DFT results

Task: estimate the r²SCAN+rVV10 result for a neutral Te vacancy in K12Hg2BiTe5 (space group R-3m).
Answer: change of the net moment by a vacancy 0.00 μB

Task: estimate the DFT (r2SCAN) result for In4GaO10P (space group P-1).
Answer: energy of formation -1.99 eV per atom

Q: What does DFT (r2SCAN) give for a Ti6BN3(10-2) slab (space group P21/m)?
A: The surface energy is 2.28 J/m².

Q: What does a learned potential, on slabs that it relaxed and DFT didn't give for alpha-gadolinium sesquisulfide?
A: The mean surface energy of the equilibrium shape, from slabs that a learned potential relaxed and DFT didn't is 0.96 J/m², the share of the equilibrium shape on its main form of face, from slabs that a learned potential relaxed and DFT didn't is 32 %, the flatness of the equilibrium shape, from slabs that a learned potential relaxed and DFT didn't is 1.07, the elongation of the equilibrium shape, from slabs that a learned potential relaxed and DFT didn't is 1.05 and the sphericity of the equilibrium shape, from slabs that a learned potential relaxed and DFT didn't is 0.93.

Task: estimate the DFT (r2SCAN) result for Cu7TiTa7TcN16 (space group C2/m).
Answer: density 8.73 g/cm³, energy above competing phases 205 meV/atom and cohesive energy 5.98 eV/atom

Q: What does DFT (r2SCAN) give for Bi4NiFe2Mn2 (space group C2/m)?
A: The density is 9.69 g/cm³, the energy above competing phases is 220 meV/atom, the cohesive energy is 3.14 eV/atom and the states at Fermi level is 0.56 per eV per atom.

Q: What does hybrid DFT (HSE06) give for Li18Cd11Sn9SbHS39 (space group P1)?
A: The calculated least direct gap is 2.69 eV and the calculated band gap with spin-orbit coupling is 2.68 eV.

Q: What does DFT (r2SCAN) give for Pd8H7 (space group Fm-3m)?
A: The bulk modulus is 185 GPa.